{"formula": "metallic rhodium", "sg": "Fm-3m", "case": "free-standing wire, 0.56 nm across and running along [111],, 12-atom repeat unit", "xc": "DFT (r2SCAN)", "remark": "a lower magnetic state may have been missed; magnetic here, unlike the bulk, perhaps spuriously; another spin state competes", "largest atomic moment, m_max [Bohr magnetons]": 1.53, "lowest signed atom-resolved magnetic moment (positive along the largest moment) [Bohr magnetons]": 1.44, "Σμ_i over all atoms in the 12-atom cell [Bohr magnetons]": 18.09}
{"formula": "cobalt metal", "sg": "Fm-3m", "case": "substrate-free layer, 0.8 nm thick, parallel to the (111) plane, 4 ML thick", "xc": "RPBE on rescaled PBEsol geometries", "remark": "a lower magnetic state may have been missed", "largest atomic moment, m_max [Bohr magnetons]": 1.74, "lowest signed atom-resolved magnetic moment (positive along the largest moment) [Bohr magnetons]": 1.70, "Σμ_i over all atoms in the 4-atom cell [Bohr magnetons]": 6.88}
{"formula": "cobalt monosilicide", "sg": "P2_13", "case": "free-standing wire, 0.65 nm across and running along [100],, 14 atoms per unit cell, composition Co7Si7", "xc": "PBEsol on rescaled r²SCAN geometries", "remark": "partly reconstructed from the ideal cut", "largest atomic moment, m_max [Bohr magnetons]": 1.17, "lowest signed atom-resolved magnetic moment (positive along the largest moment) [Bohr magnetons]": -0.02, "Σμ_i over all atoms in the 14-atom cell [Bohr magnetons]": 3.31}
{"formula": "ruthenium monoaluminide", "sg": "Pm-3m", "case": "free-standing wire, 0.82 nm across and running along [100],, 12 atoms per unit cell, composition Al6Ru6", "xc": "PBEsol on rescaled r²SCAN geometries", "remark": "functionals differ widely on its moments", "largest atomic moment, m_max [Bohr magnetons]": 0.16, "lowest signed atom-resolved magnetic moment (positive along the largest moment) [Bohr magnetons]": -0.05, "Σμ_i over all atoms in the 12-atom cell [Bohr magnetons]": 0.39}
{"formula": "titanium(III) nitride", "sg": "Fm-3m", "case": "free-standing wire, 1.21 nm across and running along [110],, 36 atoms per unit cell, composition Ti18N18", "xc": "DFT (r2SCAN)", "remark": "magnetic here, unlike the bulk, perhaps spuriously", "largest atomic moment, m_max [Bohr magnetons]": 0.74, "lowest signed atom-resolved magnetic moment (positive along the largest moment) [Bohr magnetons]": -0.74, "Σμ_i over all atoms in the 36-atom cell [Bohr magnetons]": 0.01}
{"formula": "osmium", "sg": "P6_3/mmc", "case": "substrate-free layer, 1.78 nm thick, parallel to the (11-20) plane, 13 ML thick", "xc": "RPBE on rescaled r²SCAN geometries", "remark": "the relaxation wasn't fully converged; functionals differ widely on its moments", "largest atomic moment, m_max [Bohr magnetons]": 0.18, "lowest signed atom-resolved magnetic moment (positive along the largest moment) [Bohr magnetons]": 0.00, "Σμ_i over all atoms in the 26-atom cell [Bohr magnetons]": 0.84}
{"formula": "elemental ruthenium", "sg": "P6_3/mmc", "case": "free-standing wire, 0.49 nm across and running along [0001],, 6-atom repeat unit", "xc": "PBEsol on rescaled r²SCAN geometries", "largest atomic moment, m_max [Bohr magnetons]": 0.27, "Σμ_i over all atoms in the 6-atom cell [Bohr magnetons]": 1.62}